Calculated properties

| Crystal | Space group | System | Functional | Calculated energy gap [eV] |
|---|---|---|---|---|
| orthorhombic Ca<sub>2</sub>CuNiSn<sub>4</sub> | Amm2, #38 | (010) slab, 10.9 Å thick layer | GGA-PBEsol | 0.00 |
| tetragonal In<sub>4</sub>ScY<sub>3</sub> | P4/mmm, #123 | (110) slab, 5.1 Å thick layer | HSE | 0.00 |